one Cs atom on free-standing monolayer h-BN with a six-atom hole (one ring) whose 6 rim atoms each carry one H / r2SCAN+rVV10 (remark: this method missed its lab check) / maximum binding energy over all sites, relative to the free atom (positive = bound): 0.28 eV / transition-state energy for penetration relative to the free atom: 2.34 eV / energy at the most stable site relative to bulk Cs: 0.49 eV / saddle-point energy for Cs permeation through the sheet, relative to bulk Cs: 3.12 eV / ΔE_min (ref. adatom on pristine sheet): 0.00 eV / transition-state energy for passing through the sheet, relative to an adatom on the pristine sheet: 2.62 eV